Computed values

* PdNiSi2 (Pmn21), -3.6% biaxial strain in the (010) plane, other dimensions held: PET-OMAD-S (machine-learned potential) E_strained − E_unstrained 42.82 meV per atom, avg. in-plane stress (+ = tension) -15.86 GPa
* tantalum tungsten molybdenum nitride TaWMoN3 (R3), biaxially strained by +4.5% in the (0001) plane, cell otherwise fixed: r2SCAN meta-GGA E_strained − E_unstrained 97.09 meV per atom, avg. in-plane stress (+ = tension) 30.15 GPa
* hafnium zirconium niobium oxide Hf2ZrNbO8 (Pmm2), +2.4% isotropic strain within the (010) plane: SCAN E_strained − E_unstrained 10.40 meV per atom, avg. in-plane stress (+ = tension) 6.195 GPa
* InAl2P3 (Pmm2), +3% uniaxial strain along [010], other dimensions held: DFT (PBE) E_strained − E_unstrained 8.370 meV per atom, uniaxial stress (+ tensile, − compressive) 3.902 GPa
* WMoO6 (P4mm), -1% biaxial strain in the (001) plane: MACE-MPA-0 (machine-learned potential) E_strained − E_unstrained 3.357 meV per atom, avg. in-plane stress (+ = tension) -3.675 GPa
* wurtzite zinc(II) selenide (P6_3mc), +1% isotropic strain within the (0001) plane: PBEsol+D3 E_strained − E_unstrained 1.818 meV per atom, avg. in-plane stress (+ = tension) 1.304 GPa
* akimotoite (MgSiO3) (R-3), +1.5% biaxial strain in the (0001) plane: MACE-MPA-0 (machine-learned potential) E_strained − E_unstrained 6.430 meV per atom, avg. in-plane stress (+ = tension) 7.429 GPa
* Sb2Se2Te (R-3m), -1% biaxial strain in the (0001) plane: r2SCAN+rVV10 E_strained − E_unstrained 1.655 meV per atom, avg. in-plane stress (+ = tension) -0.909 GPa
* GeC, sheet, -0.8% uniaxial strain along a shortest lattice vector: revPBE+D3(BJ) E_strained − E_unstrained 1.318 meV per atom, uniaxial membrane stress (negative in compression) -1.130 N/m
* strontium calcium oxide SrCaO2 (R-3m), [0001] axis strained uniaxially by +2.4%: DFT-LDA E_strained − E_unstrained 4.741 meV per atom, uniaxial stress (+ tensile, − compressive) 4.391 GPa
* MnFe2Ni9 (P4/mmm), +0.8% biaxial strain in the (001) plane: PET-OMat-S (machine-learned potential) E_strained − E_unstrained 0.980 meV per atom, avg. in-plane stress (+ = tension) 1.732 GPa
* titanium vanadium oxide TiVO4 (P2_1/c), [100] axis strained uniaxially by -1.6%: PET-OMat-S (machine-learned potential) E_strained − E_unstrained 1.767 meV per atom, uniaxial stress (+ tensile, − compressive) -3.345 GPa
* MnP-type PdSi (Pnma), +1.5% biaxial strain in the (010) plane: PET-OMat-S (machine-learned potential) E_strained − E_unstrained 2.388 meV per atom, avg. in-plane stress (+ = tension) 1.604 GPa
* RbVCl3 (P63/mmc), +0.75% biaxial strain in the (0001) plane: MACE-MPA-0 (machine-learned potential) E_strained − E_unstrained 0.340 meV per atom, avg. in-plane stress (+ = tension) 0.255 GPa
* cobalt nickel silicide CoNiSi4 (P4/mmm), +1.5% isotropic strain within the (001) plane: SevenNet-0 (machine-learned potential) E_strained − E_unstrained 1.431 meV per atom, avg. in-plane stress (+ = tension) 1.315 GPa
* Ge3Si11 (R3m), [0001] axis strained uniaxially by -1%: SevenNet-l3i5 (machine-learned potential) E_strained − E_unstrained 0.829 meV per atom, uniaxial stress (+ tensile, − compressive) -1.263 GPa